| Crystal | Symmetry | Method | Result |
|---|---|---|---|
| Au3LaCa2 | Cmmm | r2SCAN | modulus of rigidity (G) 24 GPa; Young's modulus 64 GPa |
| AlGaAs (Al content 50%)/Al0.9375Ga0.0625As0.9375P0.0625 heterojunction on a (001) Al0.5Ga0.5As substrate | - | HSE06 + SOC | barrier height for electrons going from Al0.5Ga0.5As to Al0.9375Ga0.0625As0.9375P0.0625 -0.258 eV; barrier height for holes going from Al0.5Ga0.5As to Al0.9375Ga0.0625As0.9375P0.0625 0.276 eV; calculated band gap of Al0.5Ga0.5As 1.96 eV; calculated band gap of Al0.9375Ga0.0625As0.9375P0.0625 1.97 eV |